Calculated properties

Within ωB97M-V//ωB97X-D3(BJ), the gas-phase dissociation InCl2(OPh)⁺ → InCl2 + OPh⁺ (remark: not checked against measurements) is found to have a D(0 K) of 2.89 eV.
Within r2SCAN+rVV10, the etch step (*Si)2(*SiH)GeF + HF(g) + H2O(g) → (*Si)(*SiH)GeF2 + *SiH + H2O(g) (HF breaking the Ge-Si back bond, with H2O as the proton's relay; Ge in place of the reacting Si atom) on Si(100)-(2×1) slab fully H-capped at the dimers, one H per dimer atom (in-plane supercell area: 1.18 nm2) (remark: this method missed its lab check on barriers) is found to have an E_a from the adsorbed state of 1.81 eV, an energy of the transition state relative to the isolated reactants of 0.75 eV and an E_TS − E_products(ads) of 1.29 eV.
Within LDA + Kubo-Greenwood on PBEsol geometries, oxygen atoms randomly occupying nitrogen lattice sites in cubic HfN [Fm-3m] (N-site fraction 6%, overall site fraction 2.9/100, no phonons, direction-averaged) (remark: not checked against measurements; the extrapolation to zero broadening is over 20% unsure) is found to have a residual electrical resistivity of 8.4 μΩ-cm and a ratio of residual resistivity ρ_0 to defect content of 2.9 μΩ cm per % of sites.
a 5-atom Ir cluster on β-Si3N4(10-10) with 4.5 NH2 and 4.5 NH per nm² (most stable cluster geometry obtained, surface reaction not included) was studied in rev-vdW-DF2 (remark: the same calculation in r2SCAN+rVV10 missed its lab check; an atom lies within the surface; may include a change of the surface itself; rests on an intact structure that is metastable against reacting with the surface), where its E_b/n relative to isolated adatoms (positive = attractive) equals 2.19 eV and its adatom detachment energy (one atom, final state an isolated adatom) equals 2.69 eV.
A (40-41) slab of hexagonal Ru [P6_3/mmc] (non-reconstructed, misoriented from (10-10), terraces capped by a narrowly spaced plane pair, energetically preferred edge termination at the PBEsol level, its lowest-coordination site being Ru with 8 nearest neighbors) was studied in r2SCAN+rVV10 on rescaled PBEsol geometries (remark: not checked against measurements; run without spin, though a magnetic state lies lower), where its E_surf equals 3.6 J/m^2.
splitting of Si(CH3)(OH)2–OH (a cluster mimicking low-k organosilica) at the Si–O bond by F⁻ in water (with 3 extra explicit water molecules and 1 M etchant, via an associative route) was studied in LC-ωPBE-D3(BJ)/SMD//B3LYP-D4 (remark: this method missed its lab check), where its Gibbs free energy of the reactant complex relative to the separated reactants at 25 °C equals 10.4 kJ mol⁻¹, its ΔG_TS1 relative to the sum of the isolated reactants (Si–F bond making, T = 25 °C) equals 64.1 kJ mol⁻¹, its free energy ΔG of the reaction intermediate referenced to infinitely separated reactants (adduct, 25 °C) equals 50.7 kJ mol⁻¹, its ΔG‡ of the second TS (Si–O scission with H transfer, 25 °C) measured from the separated reactants equals 94.0 kJ mol⁻¹ and its Gibbs free energy of the product complex relative to the separated reactants at 25 °C equals 39.6 kJ mol⁻¹.
Within r2SCAN with spin–orbit coupling + Boltzmann transport with a constant relaxation time, tetragonal B2Hf3Ir5 [P4/mbm] (geometry optimized at the r²SCAN level) (remark: the same calculation in r2SCAN missed its lab check on Hall coefficients for a constant mean free path; a component's sign depends on the scattering that is assumed; so anisotropic that a polycrystal's value can lie far from the mean; numerically unsure, as it hardly conducts in one direction) is found to have a weak-field ordinary Hall coefficient at 295 K with the magnetic field along the a axis of 1.70 ×10⁻¹⁰ m³/C, a normal Hall coefficient at 295 K in a weak magnetic field parallel to c (negative for n-type conduction) of -101 ×10⁻¹⁰ m³/C and a direction-averaged ordinary low-field Hall coefficient R_H at 295 K (negative for electrons) of -32.4 ×10⁻¹⁰ m³/C.
Within r2SCAN+rVV10, tetragonal (P42/nmc) ZrO2 with Ce on 12.5% of the cation sites, with the dopants filling adjacent cation planes in turn, normal to the polar phase's b axis (stress-free, Zr28Ce4O64 cell) (remark: not checked against measurements) is found to have a polycrystalline bulk modulus in the Hill approximation of 189 GPa and a shear modulus (Voigt–Reuss–Hill average) of 73 GPa.
ZrO2, polar orthorhombic phase (Pca21) ((111) film biaxially strained by -2%, P reversal in 32 f.u., lowest path found, path unconstrained) was studied in HSE06 on r2SCAN+rVV10 geometries (remark: not checked against measurements), where its switching barrier E_b equals 28.8 meV per formula unit.
the gas-phase reaction SiH2(NEt2)2 + NH3 → SiH2(NH2)(NEt2) + HNEt2 was studied in transition-state theory on PBE0-D3(BJ) (remark: not checked against measurements; the barrier from the reactants' complex may be much higher), where its log10 k_eff (s⁻¹) per molecule at 100 Pa co-reactant pressure and 200 °C equals -9.9, its log10 k_eff (s⁻¹) per molecule at 100 Pa co-reactant pressure and 300 °C equals -7.8 and its log10 k_eff (s⁻¹) per molecule at 100 Pa co-reactant pressure and 400 °C equals -6.4.
Within LAK on r2SCAN geometries, an O atom (bonded to 1 In and 3 Zn; 2.72 Å from the defect) at an O vacancy holding one H (charge +1; as H on metal; the missing O was bonded to 2 In and 2 Zn; nearest metals In at 2.1 Å, Zn at 2.2 Å, In at 2.5 Å, Zn at 2.7 Å and Zn at 2.7 Å) in a-In-Zn-O (cation ratio In:Zn = 1:3) (remark: such values missed their lab check; a learned potential made the glass) is found to have a nuclear quadrupole coupling constant C_Q of ¹⁷O of 2.89 MHz.
An In atom (bonded to 6 O; 3.95 Å from the defect) at an O vacancy (charge +2; the missing O was bonded to 3 In and 1 Zn; nearest metals In at 2.1 Å, In at 2.2 Å, Zn at 2.4 Å, In at 2.8 Å and Zn at 3.5 Å) in a-InGaZnO (In:Ga:Zn = 1:1:2) was studied in r²SCAN (remark: such values missed their lab check, which had only other elements; a learned potential made the glass; includes a lasting rearrangement of the glass), where its ¹¹⁵In quadrupole coupling C_Q (eQV_zz/h) equals -63 MHz and its quadrupole asymmetry parameter η equals 0.49.
polar orthorhombic (Pca21) Hf0.5Zr0.5O2 with La on 6.25% of the cation sites and compensating vacancies on 1.56% of the O sites (single-domain (111) epitaxial film at -2% in-plane biaxial strain, single Hf15Zr15La2O63 SQS, 1 ∥ long axis, 3 ∥ polarization defined relative to the fluorite phase) was studied in LDA (remark: not checked against measurements), where its piezoelectric coefficient e33 equals -2.21 C/m2, its piezoelectric coefficient e31 equals -0.81 C/m2, its piezoelectric coefficient e32 equals -1.76 C/m2, its piezoelectric coefficient e15 equals -0.18 C/m2 and its piezoelectric coefficient e24 equals 0.78 C/m2.
An iron interstitial (Fe_{i}) in zinc-blende CSi (charge q = 0, 2S = 2, n_def = 1×10²⁰ cm⁻³) was studied in PBEsol (partly with r2SCAN force constants) + T-matrix and Boltzmann transport (remark: the same calculation in r2SCAN missed its lab check; leaves out scattering by the defect's spin or reorientation; from a small supercell, whose images affect the defect strongly; the force constants are rough), where its average defect scattering rate of 2 THz phonons from the force-constant difference alone equals 0.13 ns⁻¹, its average defect scattering rate of 3 THz phonons from the force-constant difference alone equals 0.80 ns⁻¹, its average defect scattering rate of 4 THz phonons from the force-constant difference alone equals 3.1 ns⁻¹, its average defect scattering rate of 6 THz phonons from the force-constant difference alone equals 32 ns⁻¹, its average defect scattering rate of 8 THz phonons from the force-constant difference alone equals 100 ns⁻¹ and its average defect scattering rate of 12 THz phonons from the force-constant difference alone equals 130 ns⁻¹.
Si nitride Si-N bond cleavage by F⁻ (Si(NH2)2F-NHSiH3 cluster, water as solvent) (with 4 extra explicit water molecules and 1 M etchant, via an associative route) was studied in ωB97M-V/C-PCM//B3LYP-D4 (remark: this method missed its lab check; probably overstates the barrier, as another protonated group would leave first; ωB97M-V's Si-N barriers are far below those from measured etch rates), where its largest free energy barrier at 25 °C measured from the reactants or any preceding minimum equals 77.0 kJ mol⁻¹ and its log10 of the reaction rate per bond in 1/s from the Eyring equation at 25 °C with 1 M etchant equals -0.7.
Y on Hf's site next to interstitial H in monoclinic HfO2 [P21/c] (charge 0, C1 symmetry, local vibrational mode: the highest of 2, mainly a stretch of O-H) was studied in r²SCAN, where its mode kinetic energy fraction on the defect H equals 0.94 and its fraction of the mode's kinetic energy on one O atom 0.98 Å from the defect H atom equals 0.06.
An ordered monolayer of the amine C4H11N (R-NH2 → RNH2*, R = butyl) on pristine anatase TiO2(101) (areal density 5.17 nm⁻², 2-molecule supercell) was studied in BEEF-vdW on rev-vdW-DF2 geometries (remark: this kind of calculation missed its lab check; such changes were mostly too negative), where its change in work function after coating, taken as the vacuum-level step with band bending neglected equals -2.89 eV.
an isolated pair of neutral Mo and Ag atoms (lowest electronic state found, spin-unrestricted) was studied in scalar-relativistic r2SCAN, where its net number of unpaired electrons at 0.7 Å equals 3, its net number of unpaired electrons at 0.8 Å equals 5, its net number of unpaired electrons at 0.9 Å equals 3, its net number of unpaired electrons at 1 Å equals 3, its net number of unpaired electrons at 1.1 Å equals 3 and its net number of unpaired electrons at 1.2 Å equals 3.
MoHF3 → MoHF2 + F (gas phase) was studied in CCSD(T)//ωB97X-D3(BJ) (remark: not checked against measurements), where its bond dissociation energy (BDE) at 0 K equals 5.17 eV.
Within ωB97M-V//ωB97X-D3(BJ), the gas-phase dissociation Sn(CH2tBu)Cl3⁻ → SnCl3 + CH2tBu⁻ (remark: not checked against measurements) is found to have a D(0 K) of 4.51 eV.
Within HSE06, diffusion of interstitial lithium in α-Al2O3 [R-3c] (path: the lowest for long-range travel within one plane, charge +1) (remark: a rival form or path lies close; not checked against measurements) is found to have a volume of migration, defined as +∂E_m/∂p of 6.3 Å3, a strain derivative of the migration barrier for biaxial strain in the (001) plane (tensile positive) of -131 meV/%, a lower limit over orientations of the slope of hopping barrier versus tensile strain, uniaxial loading along [100] of -81 meV/% and a largest (most positive) strain coefficient of the migration energy among orientations, under uniaxial tension along [100] of -17 meV/%.
the reaction RhH(PF3)3(a) → Rh(PF3)3(a) + H(a) on RhSi(011) in the MnP structure with Si termination (axes b < a < c) was studied in RPBE//rev-vdW-DF2, where its forward activation barrier from the adsorbed reactant equals 0.04 eV.
an adatom of H on free-standing monolayer WS2 (2H) under 2% biaxial tension was studied in rev-vdW-DF2 (remark: not checked against measurements), where its binding energy of the free neutral atom to the sheet (positive if bound) equals 0.59 eV.
AlEt3 adsorbed on bare Co(0001) (non-dissociative adsorption, θ = 1.19 nm⁻²) was studied in r2SCAN+rVV10 (remark: partly dissociated, with a bond stretched by over 18%; at best metastable, as a reacted form is lower in r2SCAN+rVV10), where its d_min(Al_ads-Co_surf) equals 2.45 Å, its d_min(C_ads-Co_surf) equals 2.12 Å, its d_min(H_ads-Co_surf) equals 1.86 Å, its largest change in d(Al–C) from the free to the adsorbed molecule equals 0.518 Å and its largest change in d(C–H) from the free to the adsorbed molecule equals 0.039 Å.
gaseous Ti(NEt2) (name: (diethylamido)titanium) was studied in CCSD(T)//ωB97X-D3(BJ) (remark: not checked against measurements; a ground state's spin is unsure), where its adiabatic IE with rearrangement upon ionization equals 5.53 eV, its vertical EA equals 0.64 eV and its electron affinity E(optimized neutral) − E(optimized anion) equals 0.83 eV.
The reaction GeCl2(g) → GeCl2* (addition to dangling bonds; the Ge atom bridges the two sites) at the two atoms of one dimer (bare Ge and bare Ge) on otherwise hydrogen-terminated Si(001) 2x1 surface (2.36 nm² simulation cell) was studied in HSE06-D3(BJ)//r2SCAN+rVV10 (remark: not checked against measurements; one of the step's bonds has already formed), where its adsorption energy before reaction (negative if bound) equals -1.36 eV.
polar orthorhombic (Pca21) HfO2 with Al on 3.12% of the cation sites, Sc on 3.12% of the cation sites and compensating vacancies on 1.56% of the O sites (stress-free, one quasi-random Hf30AlScO63 cell, uniform polarization reversal with the polar and spacer layers swapping roles) was studied in HSE06 on r2SCAN+rVV10 geometries (remark: not checked against measurements; may be too low, as this method's own top may lie elsewhere; another path to the same state is lower), where its switching barrier E_b equals 43.9 meV per formula unit.
the gas-phase dissociation ZnMeI → ZnMe + I was studied in B2GP-PLYP-D3(BJ)//ωB97X-D3(BJ) (remark: not checked against measurements), where its bond dissociation energy (BDE) at 0 K equals 3.45 eV.
Within RPBE ΔSCF on r2SCAN+rVV10 geometries, an N atom (bonded to 2 H and N) of intact adsorbed N2H4 on bare NiSi(010), in the setting Pnma, whose b is the shortest axis (coverage 0.89 per nm²) (remark: not checked against measurements; the thin slab distorts; the surface is metastable, as it has a lower form; at best metastable, as a reacted form is lower) is found to have a N 1s core-level shift relative to N bonded to 2 H and one N in gas-phase N2H4 after adding the work function of the adsorbate-free surface of -1.37 eV.
wurtzite-structure GaN containing 16.7 at.% calcium and 16.7 at.% titanium relative to total cations (fully relaxed, single Ga32Ca8Ti8N48 SQS, single domain) was studied in GGA-PBEsol (remark: the same calculation in r2SCAN+rVV10 missed its lab check), where its piezoelectric charge constant d33 equals 8.5 pm/V, its piezoelectric charge constant d31 equals -3.7 pm/V, its piezoelectric charge constant d15 equals -4.2 pm/V and its effective piezoelectric coefficient d33,f of a clamped film along c equals 5.07 pm/V.
Within transition-state theory on r2SCAN+rVV10, the reaction O-H* + CoCp2 → O-Co(C5H5)* + CpH (CoCp2 = bis(cyclopentadienyl)cobalt) on H/O/TiN(111) with a full O layer on the next-layer N sites and an H:O ratio of 1:3, H sitting on O (0.93 nm² supercell, gas pressure 10 Pa) (remark: this method missed its lab check on sticking probabilities; from a constrained structure, not a true saddle; with estimated vibrations) is found to have an Arrhenius activation energy of the surface reaction starting from the adsorbed state at 250 °C of 0.73 eV, a log10(A / s⁻¹) for the reaction from the adsorbed state at 250 °C of 13.5, a log10 of the forward rate constant from the adsorbed state (s⁻¹) at 250 °C of 6.4 and a log10 of the reactive uptake coefficient at 250 °C of -3.5.
one Zn atom on free-standing graphene with a divacancy whose 4 rim atoms are replaced by N was studied in HSE06+rVV10 on r2SCAN+rVV10 geometries (remark: the same calculation in r2SCAN+rVV10 missed its lab check), where its adsorption energy at the most stable site, relative to the isolated atom (positive = bound) equals 4.07 eV and its energy at the most stable site relative to an adatom on the pristine sheet equals -3.92 eV.